DFT results

orthorhombic YScMnNiIr (Pmmm, #47) was studied in r²SCAN, where its net moment equals 0.00 μB/atom.
tetragonal Y2Cu9O12 (P4_2/mmc, #131) was studied in r²SCAN+U, where its largest atomic moment equals 0.60 μB, its magnetisation equals 0.00 T and its lead of parallel spins over the best other order equals -63.8 meV per magnetic atom.
Within r²SCAN, triclinic ScGa5As (P-1, #2) is found to have a volume of 20.1 Å³/atom.
cubic Ga4Bi3Sb (P-43m, #215) was studied in r²SCAN+rVV10, where its net moment equals 0.00 μB/atom.
Within r²SCAN, rhombohedral K4Ag3SnF14 (R-3m, #166) is found to have a net moment per magnetic atom with spins free to turn of 0.00 μB.
orthorhombic LiMnSe2 (Pnnm, #58) was studied in r²SCAN, where its net moment equals 1.00 μB/atom.
orthorhombic LiAlSiO4·H2O (Pna2_1, #33) was studied in r²SCAN+rVV10, where its density equals 2.30 g/cm³, its energy above competing phases equals 14 meV/atom and its cohesive energy equals 5.37 eV/atom.
tetragonal SrCuSF (P4/nmm, #129) was studied in r²SCAN, where its shear modulus equals 37 GPa and its Young's modulus equals 95 GPa.